Q: What does WC give for ordered NaIn0.5Ga0.5Te2 (I-4)?
A: The ΔEf is -0.54 eV per atom.

Task: estimate the GGA-PBEsol result for CaRh3SiGe (P-6m2).
Answer: ΔEf -0.83 eV per atom

Q: What does HSE give for Nb2Zr4B3C (C2)?
A: The ΔEf is -0.51 eV per atom.

Task: estimate the GGA-PBEsol result for Hg4SnPb3S4 (P3m1).
Answer: ΔEf -0.25 eV per atom